First-principles data

| crystal | case | method | remark | Hill-averaged bulk modulus [GPa] | shear modulus (Voigt–Reuss–Hill average) [GPa] |
|---|---|---|---|---|---|
| ZrO2 (polar orthorhombic Pca2₁) doped with Sr on 9.38% of the cation sublattice and charge-balanced by vacancies on 4.69% of O sites | fully relaxed, single Zr29Sr3O61 SQS | r2SCAN meta-GGA | not checked against measurements | 181 | 76 |
| polar Pca2₁ phase of HfO2 with 3.12 cat.% Y and 3.12 cat.% Nb | fully relaxed, single Hf30YNbO64 SQS | DFT-LDA | not checked against measurements | 235 | 118 |
| polar orthorhombic (Pca21) Hf0.5Zr0.5O2 with Te on 3.12% of the cation sites | stress-free, one quasi-random Zr16Hf15TeO64 cell | r2SCAN meta-GGA | not checked against measurements | 208 | 110 |
| HfO2 in the polar orthorhombic Pca2_1 structure with La replacing 6.25% and Al replacing 6.25% of the cations, charge-balanced by vacancies on 3.12% of the O sites | fully relaxed, single Hf28La2Al2O62 SQS | r2SCAN+rVV10 | not checked against measurements; the polar phase is strongly distorted | 192 | 83 |